DFT results

Task: estimate the vdW-DF-cx result for the (110) surface of ScAu2Al [Fm-3m] (6.9 Å film) (remark: doubtful: it includes the strain energy of another functional's geometry).
Answer: surface energy 1.5 J/m2

Task: estimate the r2SCAN meta-GGA result for the CaSn$_{2}$Te$_{3}$(11-20) surface [P-3m1, trigonal] (11.1 Å thick film).
Answer: surface energy 0.4 J/m2

Q: What does r2SCAN+D3(BJ) give for the NaCaClBr$_{2}$(100) surface [Cmcm, orthorhombic] (4.1 Å thick film) (remark: doubtful: it includes the strain energy of another functional's geometry)?
A: The surface energy is 0.3 J/m2.

Q: What does HSE06 hybrid DFT give for the Mg$_{3}$Sc$_{4}$Hf(110) surface [P4/mmm, tetragonal] (6.8 Å thick film) (remark: doubtful: it includes the strain energy of another functional's geometry)?
A: The surface energy is 1.2 J/m2.

Q: What does optPBE-vdW give for the BaPdAg$_{2}$In$_{4}$(10-10) surface [R-3m, rhombohedral] (4.0 Å thick film) (remark: doubtful: it includes the strain energy of another functional's geometry)?
A: The surface energy is 0.7 J/m2.

Q: What does WC give for the InTeS$_{2}$(10-10) surface [R-3m, rhombohedral] (6.5 Å thick film) (remark: doubtful: it includes the strain energy of another functional's geometry)?
A: The surface energy is 0.4 J/m2.

Task: estimate the DFT (PBEsol) result for the (010) surface of Sc2AgGa2 [C2/m] (8.5 Å film).
Answer: surface energy 1.5 J/m2

Task: estimate the r2SCAN+rVV10 result for the La$_{3}$Fe$_{2}$B$_{2}$N$_{3}$(100) surface [I4/mmm, tetragonal] (7.3 Å thick film).
Answer: surface energy 1.7 J/m2

Task: estimate the r2SCAN meta-GGA result for the ZrIrPdAl(110) surface [F-43m, cubic] (9.0 Å thick film).
Answer: surface energy 1.6 J/m2

Task: estimate the r2SCAN meta-GGA result for the Nb$_{4}$WGe$_{3}$(100) surface [I4/mcm, tetragonal] (10.0 Å thick film).
Answer: surface energy 2.5 J/m2

Q: What does LDA+U give for the (0001) surface of FeCuO3 [R-3] (9.1 Å film) (remark: not the ground state; doubtful: it includes the strain energy of another functional's geometry)?
A: The surface energy is 1.1 J/m2.

Task: estimate the HSE03 result for the (100) surface of La2NiGaSi2 [Imm2] (6.2 Å film) (remark: doubtful: it includes the strain energy of another functional's geometry).
Answer: surface energy 1.4 J/m2

Q: What does PET-OMAD-S (machine-learned potential) give for the LaIrGe(11-20) surface [P6$_{3}$/mmc, hexagonal] (8.5 Å thick film)?
A: The surface energy is 1.2 J/m2.

Task: estimate the MEAM (force field) result for the Co$_{8}$Al(100) surface [I4/mmm, tetragonal] (11.1 Å thick film).
Answer: surface energy 2.1 J/m2

Q: What does r2SCAN meta-GGA give for the ZrIrSi(100) surface [Pnma, orthorhombic] (6.5 Å thick film)?
A: The surface energy is 2.6 J/m2.

Task: estimate the MACE-MPA-0 (machine-learned potential) result for the (010) surface of Ti2NiAs [P21/m] (5.4 Å film).
Answer: surface energy 1.7 J/m2